DFT results

crystal & symmetry & system & functional & result \\
\hline
CaHf3S6 & C2/m & (001) surface & GGA-PBEsol & surface energy 0.49 J/m² \\
Y4Te2Se3 & No. 164 & spin-orbit: if heavy & the bands' velocities (r2SCAN, with PBEsol's spin-orbit correction) & plasma energy in r2SCAN, with any correction for spin-orbit coupling 2.18 eV \\